With MS2, we obtain for SbNO [#24] (-4.5% [001] uniaxial strain) a harmonic mean of the directional hole effective masses of 3.608 m₀. Calculations on C₁₀H₁₀O₄Te₂ [#2] (pressure: 1 GPa) with rVV10 yield a harmonic mean of the directional hole effective masses of 1.011 m₀. With rVV10, we obtain for C₂₂H₁₂S₂ [#1] a harmonic mean of the directional hole effective masses of 2.035 m₀. With HSE06+D3, we obtain for Ga₂ScB₃N₆ [#189] (in the unit cell of Ga₂AlB₃N₆) (remark: doubtful) a harmonic mean of the directional hole effective masses of 0.961 m₀. With sX-LDA, we obtain for Cs₂H₂Te [#15] (remark: doubtful) a harmonic mean of the directional hole effective masses of 2.385 m₀. With DFT-LDA, we obtain for Rb2ZnSnTe4 [I-42m] a harmonic mean of the directional hole effective masses of 0.691 m₀. Calculations on Rb₂VBr₂I₄ [#139] with HSE06 hybrid DFT yield a harmonic mean of the directional hole effective masses of 0.852 m₀ and a highest spin magnetic moment among all atomic sites of 1.151 μB. With r2SCAN meta-GGA, we obtain for BaAs₂O₆ [#15] (+1.5% [001] uniaxial strain) (remark: doubtful) a harmonic mean of the directional hole effective masses of 2.052 m₀. Calculations on CI₂Se₄ [#33] with rVV10 (remark: doubtful: it relaxed to a cell whose proportions differ from the given one's by over 8%) yield a harmonic mean of the directional hole effective masses of 1.858 m₀. With TASK, we obtain for CaIrO3-type MgGeO₃ (-1% equibiaxial strain in (001)) a harmonic mean of the directional hole effective masses of 1.679 m₀. With r2SCAN+D3(BJ), we obtain for Zn₃InAlSe₆ [#146] (+3% equibiaxial strain in (0001)) a harmonic mean of the directional hole effective masses of 0.521 m₀. Calculations on Hf₄Pt₄TlInSb₂ [#82] with DFT (PBEsol) yield a harmonic mean of the directional hole effective masses of 0.411 m₀ and a median photon energy hν for optical transitions of 3.122 eV.